First-principles data

According to optB88-vdW//r²SCAN+rVV10, the reaction Hf(NMe2)4 → HfC8H24N4(H)* (in which the surface's O-H bond parts, with what it took from the surface in brackets; Hf(NMe2)4 = tetrakis(dimethylamido)hafnium) at a full inhibitor layer of hexamethyldisilazane (bound by SiMe3(NHSiMe3) + H* → SiC3H9* + SiC3H11N; 2.5 per nm²) on a-HfO₂ with an OH site density of 6.7 sites/nm² (surface cell area 1.19 nm²) (remark: not checked against measurements; one patch of a glass that a learned potential made) has an apparent barrier (transition state vs. separated reactants) of -0.74 eV, an activation energy from the adsorbed state of 0.33 eV and a change in transition-state energy due to the inhibitor (inhibited − uninhibited, most favorable site on each) of 1.54 eV.